- LiNiPdGe (space group #62): the learned potential PET-OMATPES (at r2SCAN's structures) formation energy by a learned potential -0.438 eV per atom, height by a learned potential above the mixture, or above the other try 44 meV per atom, pressure by a learned potential at DFT's cell 0.0 GPa